DFT results

Crystal  Space group  Functional  Remark  Result
LiInTe2  R-3m, #166  PET-MAD-S 1.6 (machine-learned potential)  -  c44 24.25 GPa; νH 0.218; longitudinal wave velocity of the polycrystalline aggregate 3.357 km s⁻¹; transverse wave speed cT in a polycrystalline solid 2.015 km s⁻¹; Debye temperature from elastic wave velocities 221.0 K
Ag2SiS3  Cc, #9  DFT-HSE06  -  atomic volume 21.5 Å3/atom
AgBGeO4  I-4, #82  MS2  -  calculated band-gap energy 1.95 eV
RbCsGaF5  Pmmm, #47  DFT-PBEsol  without LO-TO splitting  highest optical phonon frequency at Γ 498 cm-1
Al4GaP3Se3  Pmm2, #25  DFT-r2SCAN  -  directional harmonic mean hole mass ⟨1/mh*⟩⁻¹ 0.834 mₑ; largest normal-mode wavenumber at the simulation cell's Brillouin-zone center 458.2 cm-1; mixing energy relative to Ga5P3Se3 and Al5P3Se3 in the Pmm2 structure -9.847 meV atom⁻¹
MgTiZnGa  Pmmm, #47  DFT-HSE06  -  transverse wave speed cT in a polycrystalline solid 3.453 km s⁻¹; Debye temperature from elastic wave velocities 449.9 K
CdZn3S2Se2  R3m, #160  evGW@r²SCAN  -  calculated band-gap energy 2.18 eV
MoAl  P4/nmm  OFR2  -  D(E) averaged from about 0.2 eV below to about 0.2 eV above EF 0.479 states/eV per atom; average Fermi velocity 4.620 10⁵ m/s
Sc3ZrSn2  P-4m2  DFT-PBEsol  -  ρ(300 K) 71.6 micro-ohm cm
MnFe2Ga  Fm-3m, #225  DFT-PBEsol  not the ground state  ΔEf -0.12 eV per atom
HfS3  P21/m, #11  DFT (LDA)  -  atomic volume 19.2 Å3/atom
Ta2NbRu2Cu  P4mm, #99  PET-OMat-S (machine-learned potential)  doubtful: it relaxed to a cell whose proportions differ from the given one's by over 8%  bulk modulus 215 GPa
NbRuBi  F-43m, #216  AK13  -  ⟨ε∞⟩ 24.20; orientationally averaged refractive index in the long-wavelength limit 4.919; refractive index difference ne − no 0.000
TaReS2Se2  P3m1, #156  r²SCAN+rVV10  -  D(E) averaged from about 0.2 eV below to about 0.2 eV above EF 0.679 states/eV per atom
Cd3SSe2  Immm  LDA (VWN)  -  calculated band-gap energy 0.00 eV
Y2Pt3PdAl2  P3m1, #156  AM05  -  ΔEf -1.09 eV per atom